DFT results

Crystal	Symmetry	Theory	Isotropic aggregate VP [km s⁻¹]	Transverse elastic wave velocity in the polycrystal [km s⁻¹]	Elastic-constant Debye temperature TD [K]
C2HfTi	P4/mmm, #123	PBEsol	7.368	4.493	661.2
half-Heusler YNiBi	F-43m	PBEsol	4.255	2.468	292.1
Ga4P3N	P-43m	PET-OMAD-S (machine-learned potential)	6.103	3.499	444.9
Sc3PbC	Pm-3m	PET-OMAD-S (machine-learned potential)	5.610	3.499	435.7
LiPt2	Fd-3m	PBEsol	4.437	2.456	320.0
B2 RhY	Pm-3m	PET-OMAD-S (machine-learned potential)	4.295	1.948	243.8
rock-salt ScSe	Fm-3m, #225	PET-OMAD-S (machine-learned potential)	5.375	2.826	348.7
AlMoNiW	F-43m, #216	EAM (force field)	4.529	2.092	281.7